gas-phase conversion of Co(CH₂CHCH₂)(CO)₃ to Co(SiH₃)(CO)₃ via silylation by SiH₄ with release of CH₃CHCH₂ by transition-state theory with Eckart tunneling on PBE0-D3(BJ)//ωB97X-D3(BJ) (remark: not checked against measurements; part of the path wasn't followed, so the barrier may be higher) => log₁₀ of the second-order rate constant (cm³ molecule⁻¹ s⁻¹) in the infinite-pressure limit at 100 °C -25.6, log₁₀ of the second-order rate constant (cm³ molecule⁻¹ s⁻¹) in the infinite-pressure limit at 200 °C -23.0, log₁₀ of the second-order rate constant (cm³ molecule⁻¹ s⁻¹) in the infinite-pressure limit at 300 °C -21.2, log₁₀ of the second-order rate constant (cm³ molecule⁻¹ s⁻¹) in the infinite-pressure limit at 400 °C -19.9
gas-phase reaction MoH2Cp2 + SiH3OSiOSiH3 → MoH(SiH(OSiH3)2)Cp2, second reactant: a molecular model of a twofold Si, which is a silylene; surface modeled: silica by transition-state theory with Eckart tunneling on PW6B95-D3(BJ)//ωB97X-D3(BJ) (remark: not checked against measurements) => log₁₀ of the second-order rate constant (cm³ molecule⁻¹ s⁻¹) in the infinite-pressure limit at 100 °C -15.2, log₁₀ of the second-order rate constant (cm³ molecule⁻¹ s⁻¹) in the infinite-pressure limit at 200 °C -15.3, log₁₀ of the second-order rate constant (cm³ molecule⁻¹ s⁻¹) in the infinite-pressure limit at 300 °C -15.4, log₁₀ of the second-order rate constant (cm³ molecule⁻¹ s⁻¹) in the infinite-pressure limit at 400 °C -15.4
the gas-phase protolysis WOF4 + CH3OH → WO(CH3O)F3 + HF by transition-state theory with Eckart tunneling on ωB97M-V//ωB97X-D3(BJ) (remark: this method missed its lab check on rates) => log₁₀ of the second-order rate constant (cm³ molecule⁻¹ s⁻¹) in the infinite-pressure limit at 100 °C -14.2, log₁₀ of the second-order rate constant (cm³ molecule⁻¹ s⁻¹) in the infinite-pressure limit at 200 °C -14.2, log₁₀ of the second-order rate constant (cm³ molecule⁻¹ s⁻¹) in the infinite-pressure limit at 300 °C -14.1, log₁₀ of the second-order rate constant (cm³ molecule⁻¹ s⁻¹) in the infinite-pressure limit at 400 °C -14.0
gas-phase reaction SiCl(CH3)3 + SiH3OH → Si(CH3)3(OSiH3) + HCl, second reactant: a molecular model of a lone silanol, in its smallest model; surface modeled: silica by transition-state theory with Eckart tunneling on r2SCAN-D4//ωB97X-D3(BJ) (remark: not checked against measurements) => log₁₀ of the second-order rate constant (cm³ molecule⁻¹ s⁻¹) in the infinite-pressure limit at 100 °C -29.6, log₁₀ of the second-order rate constant (cm³ molecule⁻¹ s⁻¹) in the infinite-pressure limit at 200 °C -26.5, log₁₀ of the second-order rate constant (cm³ molecule⁻¹ s⁻¹) in the infinite-pressure limit at 300 °C -24.5, log₁₀ of the second-order rate constant (cm³ molecule⁻¹ s⁻¹) in the infinite-pressure limit at 400 °C -23.0
gas-phase protolysis MoO2Br2 + HN(CH3)2 → MoO2(N(CH3)2)Br + HBr by transition-state theory with Eckart tunneling on PBE0-D3(BJ)//ωB97X-D3(BJ) (remark: the same calculation in ωB97M-V missed its lab check on rates) => log₁₀ of the second-order rate constant (cm³ molecule⁻¹ s⁻¹) in the infinite-pressure limit at 100 °C -18.4, log₁₀ of the second-order rate constant (cm³ molecule⁻¹ s⁻¹) in the infinite-pressure limit at 200 °C -17.6, log₁₀ of the second-order rate constant (cm³ molecule⁻¹ s⁻¹) in the infinite-pressure limit at 300 °C -17.0, log₁₀ of the second-order rate constant (cm³ molecule⁻¹ s⁻¹) in the infinite-pressure limit at 400 °C -16.6
gas-phase insertion WH2Cp2 + SiCl2 → WH(SiHCl2)Cp2 by transition-state theory with Eckart tunneling on ωB97M-V//ωB97X-D3(BJ) (remark: this method missed its lab check on rates; may be far slower at low pressure) => log₁₀ of the second-order rate constant (cm³ molecule⁻¹ s⁻¹) in the infinite-pressure limit at 100 °C -21.2, log₁₀ of the second-order rate constant (cm³ molecule⁻¹ s⁻¹) in the infinite-pressure limit at 200 °C -19.9, log₁₀ of the second-order rate constant (cm³ molecule⁻¹ s⁻¹) in the infinite-pressure limit at 300 °C -19.1, log₁₀ of the second-order rate constant (cm³ molecule⁻¹ s⁻¹) in the infinite-pressure limit at 400 °C -18.5
protonolysis reaction SiH₂I₂(g) + HCOOH(g) → SiH₂IOCHO(g) + HI(g) by transition-state theory with Eckart tunneling on PW6B95-D3(BJ)//ωB97X-D3(BJ) (remark: the same calculation in ωB97M-V missed its lab check on rates) => log₁₀ of the second-order rate constant (cm³ molecule⁻¹ s⁻¹) in the infinite-pressure limit at 100 °C -24.2, log₁₀ of the second-order rate constant (cm³ molecule⁻¹ s⁻¹) in the infinite-pressure limit at 200 °C -22.1, log₁₀ of the second-order rate constant (cm³ molecule⁻¹ s⁻¹) in the infinite-pressure limit at 300 °C -20.8, log₁₀ of the second-order rate constant (cm³ molecule⁻¹ s⁻¹) in the infinite-pressure limit at 400 °C -19.8
gas-phase reaction Al(CH3CH(CH3)O)(CH3)2 + cyclo[OSiH2OSiH2OSiH2OSiH2] → Al(OSiH2OSiH2OSiH2OSiH2CH3)(CH3CH(CH3)O)(CH3), second reactant: a molecular model of a siloxane ring of four Si; surface modeled: silica by transition-state theory with Eckart tunneling on ωB97M-V//ωB97X-D3(BJ) (remark: not checked against measurements) => log₁₀ of the second-order rate constant (cm³ molecule⁻¹ s⁻¹) in the infinite-pressure limit at 100 °C -21.7, log₁₀ of the second-order rate constant (cm³ molecule⁻¹ s⁻¹) in the infinite-pressure limit at 200 °C -20.8, log₁₀ of the second-order rate constant (cm³ molecule⁻¹ s⁻¹) in the infinite-pressure limit at 300 °C -20.2, log₁₀ of the second-order rate constant (cm³ molecule⁻¹ s⁻¹) in the infinite-pressure limit at 400 °C -19.8
protonolysis reaction SnCl₄(g) + N₂H₄(g) → Sn(NH₂NH)Cl₃(g) + HCl(g) by transition-state theory with Eckart tunneling on ωB97M-V//ωB97X-D3(BJ) (remark: this method missed its lab check on rates) => log₁₀ of the second-order rate constant (cm³ molecule⁻¹ s⁻¹) in the infinite-pressure limit at 100 °C -21.6, log₁₀ of the second-order rate constant (cm³ molecule⁻¹ s⁻¹) in the infinite-pressure limit at 200 °C -20.0, log₁₀ of the second-order rate constant (cm³ molecule⁻¹ s⁻¹) in the infinite-pressure limit at 300 °C -18.9, log₁₀ of the second-order rate constant (cm³ molecule⁻¹ s⁻¹) in the infinite-pressure limit at 400 °C -18.0
gas-phase reaction Hf(N(CH3)2)3Cp + cyclo[CH2SiH2CH2SiH2] → Hf(CH2SiH2CH2SiH2N(CH3)2)(N(CH3)2)2Cp, second reactant: a molecular model of a carbosilane ring of two Si; surface modeled: a low-k organosilicate by transition-state theory with Eckart tunneling on r2SCAN-D4//ωB97X-D3(BJ) (remark: not checked against measurements; another of the model's groups binds in the highest saddle, which may lie too low) => log₁₀ of the second-order rate constant (cm³ molecule⁻¹ s⁻¹) in the infinite-pressure limit at 100 °C -26.5, log₁₀ of the second-order rate constant (cm³ molecule⁻¹ s⁻¹) in the infinite-pressure limit at 200 °C -24.7, log₁₀ of the second-order rate constant (cm³ molecule⁻¹ s⁻¹) in the infinite-pressure limit at 300 °C -23.4, log₁₀ of the second-order rate constant (cm³ molecule⁻¹ s⁻¹) in the infinite-pressure limit at 400 °C -22.5
gas-phase reaction Hf(CH3O)3Cp + cyclo[NHSiH2NHSiH2] → Hf(cyclo[NSiH2NHSiH2])(CH3O)3 + CpH, second reactant: a molecular model of a silazane ring of two Si; surface modeled: silicon nitride by transition-state theory with Eckart tunneling on PBE0-D3(BJ)//ωB97X-D3(BJ) (remark: not checked against measurements; a structure keeps a stray imaginary mode) => log₁₀ of the second-order rate constant (cm³ molecule⁻¹ s⁻¹) in the infinite-pressure limit at 100 °C -27.5, log₁₀ of the second-order rate constant (cm³ molecule⁻¹ s⁻¹) in the infinite-pressure limit at 200 °C -25.1, log₁₀ of the second-order rate constant (cm³ molecule⁻¹ s⁻¹) in the infinite-pressure limit at 300 °C -23.4, log₁₀ of the second-order rate constant (cm³ molecule⁻¹ s⁻¹) in the infinite-pressure limit at 400 °C -22.2
gas-phase ligand-exchange reaction BBr₃ + AlCl₃ → BBr₂Cl + AlBrCl₂ by transition-state theory with Eckart tunneling on CCSD(T)//ωB97X-D3(BJ) (remark: not checked against measurements; overstated, as the saddle lies below the reactants; its basis overbinds saddles with such heavy atoms, so the barrier is probably too low) => log₁₀ of the second-order rate constant (cm³ molecule⁻¹ s⁻¹) in the infinite-pressure limit at 100 °C -12.3, log₁₀ of the second-order rate constant (cm³ molecule⁻¹ s⁻¹) in the infinite-pressure limit at 200 °C -12.8, log₁₀ of the second-order rate constant (cm³ molecule⁻¹ s⁻¹) in the infinite-pressure limit at 300 °C -13.2, log₁₀ of the second-order rate constant (cm³ molecule⁻¹ s⁻¹) in the infinite-pressure limit at 400 °C -13.4